Computed values

At the RPBE//r2SCAN+rVV10 level, Si(100) slab with Br surface coverage of 10.2 atoms per square nanometre, built from the bare p(2×2) surface with buckled dimers (1.18 nm² cell) (remark: a rebuilt layer, which a real surface needn't reach; r2SCAN+rVV10 missed its lab check on level shifts) shows a vacuum level shift relative to the unmodified surface, referenced to the electrostatic potential deep in the slab of 0.49 eV.
According to HSE06//r2SCAN+rVV10, HfO2(-111) (monoclinic, initially bare) after O → S substitution at 5.3 nm⁻² (1.31 nm² cell) has a vacuum level shift relative to the unmodified surface, referenced to the electrostatic potential deep in the slab of 1.47 eV.
At the rev-vdW-DF2//r2SCAN+rVV10 level, initially bare (10-10)-oriented AlN after a surface uptake of 3.2 × 10¹⁴ HBr/cm² (0.93 nm² cell) shows a vacuum level shift relative to the unmodified surface, referenced to the electrostatic potential deep in the slab of 0.98 eV.
At the rev-vdW-DF2//r2SCAN+rVV10 level, a rearranged form of bare β-Si3N4(0001), after replacing 2 N by 3 O at 2.0 places per nm² (1.50 nm² cell) (remark: a rebuilt layer, which a real surface needn't reach) shows a vacuum level shift relative to the unmodified surface, referenced to the electrostatic potential deep in the slab of 0.29 eV.